With HISS, we obtain for a Si dangling bond (backed by three Si, a centre of the Pb family) near the interface of nitrided SiO2 on Si(001) (1.0 Å into the Si from interface 1) (remark: one site in one model; one charge is only metastable; the same calculation in HSE06 failed its lab check) a trap energy E_T − E_V for the +1/0 transition, referenced to the Si valence band of -0.14 eV.

Calculations on oxygen vacancy near the Si4O5N2/Si(001) interface (0.6 Å deep in the a-Si4O5N2 layer measured from interface 1, bonded to 2 Si) with HISS (remark: one site in one model; one charge is only metastable; the same calculation in HSE06 missed its lab check) yield a trap energy E_T − E_V for the +2/0 transition, referenced to the Si valence band of -0.14 eV, a trap energy E_T − E_V for the +1/0 transition, referenced to the Si valence band of -0.35 eV, a trap energy E_T − E_V for the 0/-1 transition, referenced to the Si valence band of 1.78 eV and a trap energy E_T − E_V for the -1/-2 transition, referenced to the Si valence band of 2.35 eV.

With TASK, we obtain for V_O near the interfaces of a HfO2/SiO2 bilayer on Si(110) (interface 2: first SiO2/HfO2 interface, depth in amorphous HfO2: 1.5 Å, nearest neighbors of site: 3 Hf) (remark: one site in one model; the same calculation in HSE06 missed its lab check) a trap energy E_T − E_V for the +1/0 transition, referenced to the Si valence band of 0.69 eV.

With TASK, we obtain for H interstitial near the Si(001) interface with HfO2 (6.9 Å into the amorphous HfO2 from interface 2, the lower (001) face of Si against HfO2, bonded to 1 O at charge +1, bonded to 2 Hf at charge -1) (remark: one site in one model; the same calculation in HSE06 missed its lab check) a trap energy E_T − E_V for the +1/-1 transition, referenced to the Si valence band of 0.93 eV.